Simulation summary

optB86b-vdW on r²SCAN geometries gives vacancy-assisted Pd migration in cubic NiAl (nickel monoaluminide) (space group Pm$\bar{3}$m) (substitutional on the Al site, paired with an Al vacancy, chemical potentials limited by the elemental phases or spontaneous vacancy formation, competing compounds neglected) (remark: the same calculation in r2SCAN missed its lab check; an upper bound; diffusion in real samples may be far faster) an activation energy of diffusion with equilibrium vacancies, Ni-rich of 2.66 eV and an activation energy of diffusion with equilibrium vacancies, Al-rich of 3.73 eV.

r2SCAN predicts that an H atom (neighbours Ga at 1.63 Å (which has 3 O), In at 1.89 Å (4 O); nearest O at 2.72 and 2.76 Å) at an O vacancy holding one H (charge 0; as H on metal; the missing O was bonded to 2 In and 1 Ga; nearest metals Ga at 1.7 Å, In at 1.9 Å, Ga at 3.3 Å, In at 3.4 Å and Zn at 3.7 Å) in underdense amorphous InGaZnO$_{4}$ of density 4.75 g/cm³ (remark: a learned potential made the glass; this form is never the stable one in HSE06) has a s-orbital spin population in the atom's PAW sphere of 0.002 electrons.

ωB97M-V/C-PCM//B3LYP-D4 predicts that the aqueous cleavage of the As-O bond of As(OH)2-OAs(OH)2 (a cluster model of the native oxide of a III-V compound of As) by water (3 additional explicit water molecules, pure water, associative mechanism) (remark: this method missed its lab check; no saddle was found, so a constrained structure stands in for it; in ωB97M-V/SMD it lies below a neighboring minimum, so is no barrier from that side) has a Gibbs free energy of TS2 (As–O bond cleavage) relative to the separated reactants at 25 °C of 89.0 kJ mol⁻¹.

HSE06 ΔSCF on r²SCAN+rVV10 geometries gives an O atom (bonded to C, and to Hf of the surface) of intact adsorbed acetic acid on clean m-HfO$_{2}$(001) (surface concentration Γ = 0.95 nm⁻²) (remark: its lab check passed, but had no case like this; the surface is metastable, as it has a lower form; at best metastable, as a reacted form is lower; a bond of the surface opens) a BE(O 1s) relative to E$_{vac}$ of the surface prior to adsorption (single-line experimental calibration) of 537.24 eV and an O 1s core-level shift with respect to the substrate line of 1.20 eV.